DFT results

With harmonic transition-state theory on rev-vdW-DF2, we obtain for the reaction Ni(acac)* → Ni* + acac* on Al/Ni-terminated NiAl(110) precovered with 12.8 Al per nm² (0.94 nm² cell, acac: acetylacetonate) (remark: this method missed its lab check on clean surfaces' barriers; an adsorbed state may be short-lived) a log10 of the forward rate constant in s⁻¹ (200 °C) of 11.9, a log10 of the forward rate constant in s⁻¹ (300 °C) of 12.1 and a log10 of the forward rate constant in s⁻¹ (400 °C) of 12.2. With DFT-r2SCAN, we obtain for an O atom (bonded to 2 In and 2 Zn; 2.64 Å from the defect) at interstitial H (charge -1; as H on metal; nearest metals In at 2.0 Å, In at 2.1 Å, Zn at 2.4 Å, Zn at 2.6 Å and Zn at 2.7 Å) in amorphous oxide of In and Zn in the atomic ratio 1:3 (remark: such values missed their lab check; a learned potential made the glass; usually not the lowest form at this charge; the sign means little, as η is near 1) a quadrupole coupling C_Q of ¹⁷O of -2.06 MHz and a field-gradient asymmetry η of 0.95. With scalar-relativistic LDA, we obtain for a free pair of neutral tantalum and rhenium atoms (lowest electronic state found, head-on collision, by centre-of-mass energy) (remark: not checked against measurements) a distance of closest approach (at 300 eV) of 0.972 Å, a distance of closest approach (at 1000 eV) of 0.754 Å and a distance of closest approach (at 3000 eV) of 0.576 Å. With DD-RSH-CAM, we obtain for an interstitial titanium atom in beta-SiC (remark: a lower state may be missing; this method missed its lab check on levels) a zero phonon line (hole capture at charge +2) of 1.34 eV, a relaxation energy (hole capture at charge +2) of 0.25 eV, a mean phonon energy (hole capture at charge +2) of 94 meV, a lower bound on the Huang Rhys factor (hole capture at charge +2) of 2.6, a classical barrier to nonradiative capture (hole capture at charge +2) of 1.21 eV and an emission peak if radiative (hole capture at charge +2) of 1.09 eV.